Calculated properties

Compound; Symmetry; System; Method; Result
Ti3ZrHfN5; R3m, no. 160; C(N) (site 3 of 5), dopant: C, 20%; r2SCAN+SOC; mean density of states in a window of roughly ±0.4 eV centred on EF 0.347 states/eV per atom
RhIn4; P4/mmm; (001) surface, 6.0 Å film; GGA-PBEsol; WF 4.16 eV